Simulation summary

compound; symmetry; system; functional; result
rhombohedral Al2PdSc4Zn; R-3m; neutral Zn antisite on the Sc site (next to 4 Al, 1 Pd and 3 Zn), 32-atom host supercell, chemical potentials taken from the elemental phases; PET-MAD-S 1.6 (machine-learned potential); formation energy 1.0 eV
rhombohedral Ca3GeNi7Si; R3m; -; DFT (PBEsol); volume 15 Å³/atom